First-principles data

- ZrAl3-type InPd$_3$, -1% biaxial strain in the (110) plane: r2SCAN cell volume per atom 15.9 Å^3/atom
- Au$_2$BiIn (P4/mmm): PBEsol (remark: without LO-TO splitting) highest phonon wavenumber at q = 0 (without LO–TO splitting) 119 1/cm
- SrZrO3 (Cmcm), at 2.5 GPa: revM11 calculated band gap 10.89 eV
- MnNiO$_7$V$_2$ (C2), -3% uniaxial strain along [001]: r2SCAN (remark: not the ground state) length of lattice vector a 6.433 Å, b-axis lattice constant 8.659 Å, lattice parameter c 4.826 Å, density 4.143 g/cm3, mean nearest-neighbour (NN) spacing 1.771 Å, minimum first-shell coordination distance d$_{min}$ of Ni 2.037 Å
- hexagonal In$_2$S$_4$Zn (P-3m1): HSE06+D3 length of lattice vector a 3.889 Å, lattice parameter c 25.07 Å, density 4.280 g/cm3, mean nearest-neighbour (NN) spacing 2.416 Å [observed: a = 3.85, c = 24.68 Å (polytype IIa, 300 K); In2S4Zn ((III)a layered polytype, R3m): density = 4.42 g/cm³]
- CuF$_2$O$_3$W (P2$_1$/m), at 4 GPa: PBEsol cell volume per atom 12.1 Å^3/atom
- AlMg$_2$Pt (P6$_3$/mmc): LDA (remark: doubtful: it includes the strain energy of another functional's geometry) formation energy from the elements -0.71 eV atom⁻¹
- S$_2$Ta, 2D slab: r2SCAN density of states N(E) averaged over approximately E$_F$ ± 0.2 eV 0.531 states/eV per atom